DFT results

We ran DFT-r2SCAN on a Zn atom (with a share of the trapped electrons; neighbours O at 2.00, 2.02 and 2.14 Å; nearest metal Ga at 2.45 Å; 2.73 Å from the defect) at interstitial H (charge -1; as a hydroxyl; nearest metals Ga at 2.5 Å, Ga at 2.6 Å, Ga at 2.6 Å, Ga at 2.6 Å and In at 2.6 Å) in amorphous InGaZnO_x (In/Ga/Zn molar ratio 1/2/1) (remark: not checked against measurements; a learned potential made the glass; metals trap two of the electrons, and in HSE06 such forms are almost never as stable as charge +1; without the cell's charged background, about 0.2 eV higher per unit of positive charge; with the core hole its sign may differ) and found that its initial-state contribution to the Zn 1s binding energy shift from the average over Zn atoms in the defect-free film is 0.41 eV and its initial-state ΔBE(Zn 1s) vs. the same atom without the defect is 0.49 eV.
When the 180° DW on (010) in o-ZrO2 (Pca21) (with the tetragonal pattern reversed and the polar layers in register, which is locally Pbca, strained across the polar axis by +3% along a and 0% along b) is calculated with HSE06 on r2SCAN+rVV10 geometries (remark: not checked against measurements), the theoretical band gap Eg (of a single domain, on the supercell's k-mesh) is 5.49 eV, the theoretical band gap Eg (with the walls, on the supercell's k-mesh) is 5.39 eV, the valence band maximum referenced to the monodomain VBM is 0.00 eV and the ΔEc relative to a single domain is -0.10 eV.
We ran DFT-HSE06 on interstitial Mo inside the layer in free-standing monolayer 2H-MoSe2 (remark: the same atoms are lower as another defect; such sites, shapes and spins missed their lab check) and found that its spin magnetic moment per supercell, charge state +2 is 0.0 μB, its spin magnetic moment per supercell, charge state +1 is 1 μB and its spin magnetic moment per supercell, charge state 0 is 0.0 μB.
We ran transition-state theory on r2SCAN+rVV10 on the reaction O-H* + SiMe2(nBu)(NMe2) → O-SiMe2(nBu)* + HNMe2 (SiMe2(nBu)(NMe2) = butyl(dimethylamino)dimethylsilane) on amorphous HfO2 with 6.7 OH/nm² (lateral cell area 1.19 nm², under 10 Pa of gas) (remark: this method missed its lab check on sticking probabilities; crowded by its periodic images; one patch of a glass that a learned potential made) and found that its activation energy of the reaction from the adsorbed state, from the local Arrhenius slope at 250 °C is 1.12 eV, its log10(ν / s⁻¹) of the reaction out of the adsorbed state at 250 °C is 11.9 and its log10 of the rate constant from the adsorbed state in s⁻¹ at 250 °C is 1.1.
When a surface Ru atom (bonded to H and 9 Ru, and to C of the adsorbate; 1.2 Å below the adsorbate-free surface's top heavy atom) beside intact adsorbed Pt(MeCp)Me3 on Ru(0001) surface with a 1/4 ML p(2×2) oxygen adlayer in hcp hollow sites (surface coverage 0.99 nm⁻²) is calculated with r2SCAN on r2SCAN+rVV10 geometries (remark: partly dissociated, with a bond stretched by over 18%), the net Bader charge of the ruthenium atom in the ground state is 0.07 e and the net Bader charge of the core-ionized ruthenium atom, core-hole charge included is -0.22 e.
When the B_Mg defect in MgAl2O4 spinel is calculated with DD-RSH-CAM (remark: a lower state may be missing; the host's gap may be too wide; this method missed its lab check), the charge-state transition level (+1/-1) referenced to the VBM is 8.28 eV and the charge-state transition level (+1/-1) under the CBM is 0.95 eV.
We ran RPBE//rev-vdW-DF2 on an adlayer of CO on Si-terminated tetragonal WSi2(112) (1.24 nm² cell) (remark: not checked against measurements; the surface itself rearranges; at best metastable in rev-vdW-DF2) and found that its integral adsorption energy per adsorbate at 8.0 nm⁻² (negative if bound) is -0.35 eV and its integral adsorption energy per adsorbate at 12.1 nm⁻² (negative if bound) is 0.01 eV.
We ran PBE0-D3(BJ)/SMD//B3LYP-D4 with no outer waters on the aqueous conversion of [Te(C6H5O7)(OH)4]⁻ (octahedral, singlet, ligand bound by 1 alcohol O and 1 carboxyl O, protonated at carboxyl O) to [TeO(C6H6O7)(OH)3]⁻ (octahedral, singlet, ligand bound by 1 alcohol O and 1 carboxyl O, protonated at carboxyl O ×2) (balanced by liquid water; ligand, in any protonation state: citrate) (remark: not checked against measurements) and found that its Gibbs energy change under standard-state conditions at 25 °C is 3.6 kJ mol⁻¹.